formula	case	functional	remark	result
a-In–Ga–Zn–O with cation ratio In:Ga:Zn = 5:1:6	O atom (bonded to 1 In and 3 Zn; to 3 Zn without the defect; 3.54 Å from the defect) at an O vacancy holding one H (charge +1; as H on metal; the missing O was bonded to 2 In and 2 Zn; nearest metals Zn at 2.0 Å, In at 2.2 Å, Zn at 2.2 Å, In at 2.3 Å and Ga at 3.7 Å)	HSE06 on r²SCAN geometries	such values missed their lab check; a learned potential made the glass	quadrupole coupling C_Q of ¹⁷O -2.24 MHz
silicon-doped tetragonal-phase ZrO2 (P42/nmc), doping level 6.25% of cation sites	clamped to the polar phase's (111) plane at +1% biaxial strain, in its own lowest orientation, one quasi-random Zr30Si2O64 cell	r²SCAN+rVV10	this method missed its lab check; the polar phase is strongly distorted; the tetragonal cell is distorted, and is tetragonal only on average	energy relative to the polar Pca21 film -35.8 meV per formula unit